Computed values

The (10-10) surface of Co3Si2 (space group P-3m1) (9.7 Å film) was studied in GGA-PBEsol, where its surface energy γ equals 3.13 J m⁻². The (10-10) facet of BaAg2Al (space group R-3m, no. 166) (7.9 Å slab) was studied in MACE-MPA-0 (machine-learned potential), where its surface energy γ equals 0.71 J m⁻². The (100) facet of Ir3RhAl4 (space group I4/mmm, no. 139) (10.6 Å slab) was studied in HSE (remark: doubtful: it includes the strain energy of another functional's geometry), where its surface energy γ equals 2.12 J m⁻². The (10-11) facet of Ta6Fe7 (space group R-3m, no. 166) (4.1 Å slab) was studied in EAM (force field), where its surface energy γ equals 2.57 J m⁻².